AuScO2 (P6_3/mmc), temperature: 300 by Boltzmann equation in PET-MAD, on a structure that the potential relaxed and DFT didn't => share of the lattice thermal conductivity that is tunnelling between modes at 300 K by the Boltzmann equation in a learned potential 0.78 %, share of the heat-carrying phonons' scattering that is by four-phonon collisions at 300 K by the Boltzmann equation in a learned potential 8.8 %, free path beyond which half of the heat is carried at 300 K by the Boltzmann equation in a learned potential 55.0 nm, lattice thermal conductivity along a at 300 K by the Boltzmann equation in a learned potential 17.25 W/(m K), lattice thermal conductivity along b at 300 K by the Boltzmann equation in a learned potential 17.25 W/(m K), lattice thermal conductivity along c at 300 K by the Boltzmann equation in a learned potential 26.96 W/(m K)
Zn2GaNbN4 (I-42m), temperature: 300 by Boltzmann equation in PET-MAD, on a structure that the potential relaxed and DFT didn't => share of the lattice thermal conductivity that is tunnelling between modes at 300 K by the Boltzmann equation in a learned potential 0.42 %, share of the heat-carrying phonons' scattering that is by four-phonon collisions at 300 K by the Boltzmann equation in a learned potential 5.2 %, free path beyond which half of the heat is carried at 300 K by the Boltzmann equation in a learned potential 175.2 nm, lattice thermal conductivity along a at 300 K by the Boltzmann equation in a learned potential 65.13 W/(m K), lattice thermal conductivity along b at 300 K by the Boltzmann equation in a learned potential 65.13 W/(m K), lattice thermal conductivity along c at 300 K by the Boltzmann equation in a learned potential 54.90 W/(m K)